Computed values

Mg1 Rh5 Zr4 [P4/mmm], (110)-oriented surface, slab thickness = 9.2 Å by r2SCAN+rVV10 -> density of states within about 0.2 eV of the Fermi energy 0.517 states/eV per atom
Ge5 S3 Sn1 Te3 [P1], Li substitutional on Ge (LiGe) (site 3 of 5), on 1 of 10 sublattice sites by rev-vdW-DF2 -> calculated width of the largest electronic gap close to EF 0.301 eV, calculated HOMO-LUMO gap 0.000 eV
Au2 Cu3, (001) surface slab, approximately 15 Å thick, with Li on the outermost Au sites by LDA -> work function Φ 2.61 eV
Lu1 O4 W1 [P2/c] by PBEsol -> formation energy from the elements -2.71 eV atom⁻¹
Mo1 S1 Se3 Te2 W2 [Cm] by PET-OMAD-S+D3(BJ) (machine-learned potential) -> compression modulus 74 GPa
Au1 In3 Ti4 [P4/mmm], (110)-oriented surface, slab thickness = 8.3 Å by LDA -> density of states within about 0.2 eV of the Fermi energy 1.354 states/eV per atom
Co1 Ir3 [Pmmm], neutral Ir monovacancy (VIr) (next to 2 Co and 10 Ir), 32-atom cell, Ir-rich growth conditions by PBEsol -> formation energy E_f 2.26 eV
Pd2 Ta1 [Immm], (010)-oriented surface, slab thickness = 5.8 Å by r2SCAN -> density of states within about 0.2 eV of the Fermi energy 0.955 states/eV per atom
Ga1 In1 S2 [P2_1/m], (010)-oriented surface, slab thickness = 9.2 Å by HSE06 -> γ_surf 0.23 J/m²
Nb1 Pd2, (010) surface slab, approximately 10 Å thick, with Ni on the outermost Pd sites by PBEsol -> average distance from each atom to its closest neighbor 2.615 angstrom, thickness excluding van der Waals radii 7.558 angstrom, separation between a replacement atom and the closest atom in the rest of the thin film 2.523 angstrom
Mn1 Pd3 Pt4 [I4/mmm], neutral O interstitial (O_i), 32-atom supercell, referenced to the pure elements by PBEsol -> formation energy E_f 1.56 eV
YCuOSe [P4/nmm], Li substituting for Cu, 1 in 8 by vdW-DF3-opt1 -> calculated width of the largest electronic gap close to EF 1.349 eV, calculated HOMO-LUMO gap 1.349 eV [expt.: undoped YCuOSe (tetragonal, P4/nmm): optical gap = 2.58 eV (powder, direct, diffuse reflection)]